Calculated properties

crystal & symmetry & method & result \\
\hline
Br9 Cs3 Li2 U1 & P-3m1, no. 164 & r2SCAN+U & site moments (U) 1.96 μB \\
F3 Ir2 O2 & C2/c, no. 15 & r2SCAN & sizes of spin moments (with spin-orbit coupling, Ir) 0.07 μB \\
In1 Ni6 V1 & P4/mmm, no. 123 & r2SCAN & volume 12 Å³/atom \\
Pb1 Pu3 Rb3 S8 & R-3m, no. 166 & r2SCAN+rVV10 & states at Fermi level with spin-orbit coupling 0.85 per eV per atom \\
Al1 Au1 Pd1 & P-62m, no. 189 & r2SCAN & shear modulus 44.7 GPa; Young's modulus 122 GPa; Poisson ratio 0.37; density 11.9 g/cm³; hydrostatic bulk modulus 151 GPa; universal anisotropy index 3.8 \\
Ba2MgCu3Sb4 & P-4m2 & r2SCAN+rVV10 & calculated band gap with spin-orbit coupling 0.00 eV \\
Mn5 Rh6 Sn1 & Immm, no. 71 & r2SCAN & calculated band gap 0.0 eV \\
F6 Fr1 Po1 & R-3m, no. 166 & r2SCAN & mean Bader basin volume (Fr) 40.7 Å³; mean Bader basin volume (Po) 13.2 Å³; mean Bader basin volume (F) 18.7 Å³ \\
C2H7NO3S & P21/c & r2SCAN+rVV10 & energy above hull 105 meV/atom; cohesive energy 4.09 eV/atom; density 1.82 g/cm³ \\
NbCuAl & I4mm & r2SCAN & mean Bader basin volume (Nb) 16.7 Å³; mean Bader basin volume (Cu) 16.5 Å³; mean Bader basin volume (Al) 10.8 Å³ \\
B4 Co1 W3 & Pmm2, no. 25 & r2SCAN & absorption of a small sphere in water (400 to 700 nm) 13 μm²/μm³; absorption of a small sphere in water (700 to 1350 nm) 4.0 μm²/μm³ \\
Cs1 P2 S7 V1 & C2, no. 5 & r2SCAN & elastic constant (C11) 73.9 GPa; elastic constant (C12) 12.3 GPa; elastic constant (C13) 7.1 GPa; elastic constant (C22) 44.8 GPa; elastic constant (C23) 3.7 GPa; elastic constant (C33) 16.4 GPa \\